Simulation summary

formula & space group & system & experimental value & functional & theoretical E_gap [eV] \\
\hline
trigonal Na3LiS4 & P-3m1, no. 164 & ε_biax = +2.4% in the (0001) plane, all other strains zero & - & HSE06@PBE & 2.46 \\
anatase-type SnO2 & I41/amd & -3% uniaxial strain along [110] & SnO2 (phase not stated): band gap 3.5 eV (approximate value, undoped n-type) & GW (G₀W₀@PBE) & 3.15 \\
rhombohedral Al2CS & R3m, no. 160 & [1-100] axis strained uniaxially by +0.5% & - & HSE06@PBE & 1.78 \\
cubic LiCuS & F-43m, no. 216 & at 4 gigapascals & LiCuS (phase not stated): optical gap 2.5 eV (forbidden direct transition assumed, sputtered film, optical transmission and reflection) & hybrid DFT (HSE06) & 2.57 \\
WO3 & Pm-3m & +0.5% biaxial strain in the (001) plane & unstrained WO3 (phase not stated): band gap 2.8 eV (orthorhombic) & rSCAN & 0.89 \\
monoclinic Al6P3As2Sb & Cm, no. 8 & - & - & DFT (LDA) & 0.68 \\
trigonal Rb4PtPdC4 & P-3m1, no. 164 & +3% biaxial strain parallel to (0001) & - & PBE0@PBE & 2.90 \\
cadmium telluride (CdTe) & - & - & band gap 1.44 eV (β, 300 K) & DFT-PBE & 0.62 \\
tetragonal CoAgAl & I4mm, no. 107 & - & - & rev-vdW-DF2 & 0.00 \\
trigonal Hf2N2S & P-3m1, no. 164 & - & - & DFT-PBEsol & 0.79 \\
ice XI (water) & - & - & H2O (ice, P63/mmc): optical gap 7.4 eV (ultraviolet absorption edge) & r²SCAN+D3(BJ) & 6.16 \\
hexagonal YTeCl & P6_3mc, no. 186 & in the unit cell of BiTeCl & - & r²SCAN+rVV10 & 1.95 \\
ZrTe2 & P-3m1 & +2% biaxial strain in the (0001) plane, other dimensions held & - & PBE+D3(BJ) & 0.00 \\
tetragonal Sr3Rh2S7 & I4/mmm, no. 139 & - & - & DFT-PBEsol & 0.00 \\
sulvanite copper niobium sulfide & - & +2% [001] uniaxial strain, lateral dimensions fixed & - & HSEsol & 2.63 \\
orthorhombic ZnAl4 & Ccce, no. 68 & - & - & DFT-PBEsol & 0.00 \\